At the PBEsol on HSE06 geometries level, O$_{\mathrm{i}}$ in C-type yttrium(III) oxide (charge -1, spin 1/2, about C1 symmetry, nucleus: Y with 7 O at 2.25 to 2.46 Å, 2.46 Å from the atom with the most spin) (remark: this charge is never the stable one; the isotropic part lacks core polarization) shows an isotropic ⁸⁹Y hyperfine coupling a of 1.50 MHz and an axial ⁸⁹Y hyperfine coupling b (A∥ = a + 2b) of -1.34 MHz.